{"formula": "monoclinic ordered VSe₀.₅S₁.₅", "sg": "Pm", "xc": "r2SCAN+rVV10", "log moment slope with log volume": 0.54, "hydrostatic bulk modulus [GPa]": 34.1}
{"formula": "FeTi4Te8", "sg": "C2/m", "xc": "r2SCAN+rVV10", "log moment slope with log volume": 1.96, "hydrostatic bulk modulus [GPa]": 45.8}
{"formula": "monoclinic Co-Ni compound Co₃Ni₇", "sg": "C2/m", "xc": "DFT (r2SCAN)", "log moment slope with log volume": 0.50, "hydrostatic bulk modulus [GPa]": 218}
{"formula": "Mo2Mn3Ni", "sg": "P63/mmc", "xc": "DFT (r2SCAN)", "log moment slope with log volume": 1.60, "hydrostatic bulk modulus [GPa]": 155}
{"formula": "tetragonal Y-Zr-Ag compound YZr₂Ag", "sg": "P4mm", "xc": "DFT (r2SCAN)", "log moment slope with log volume": 1.21, "hydrostatic bulk modulus [GPa]": 79.2}
{"formula": "hexagonal La-Ir-In compound La₆IrIn₂", "sg": "P-62m", "xc": "DFT (r2SCAN)", "log moment slope with log volume": 5.81, "hydrostatic bulk modulus [GPa]": 36.6}
{"formula": "TiTaCrMn", "sg": "F-43m", "xc": "DFT (r2SCAN)", "log moment slope with log volume": 3.24, "hydrostatic bulk modulus [GPa]": 173}
{"formula": "tetragonal Mg-Hf-Au compound Mg₃HfAu₄", "sg": "P4/mmm", "xc": "DFT (r2SCAN)", "log moment slope with log volume": -2.02, "hydrostatic bulk modulus [GPa]": 99.3}